DFT results

monoclinic CdPb3Se2STe in Cm, monoclinic
functional: LDA
remark: doubtful
directional harmonic mean hole mass ⟨1/m_h*⟩⁻¹: 0.641 m0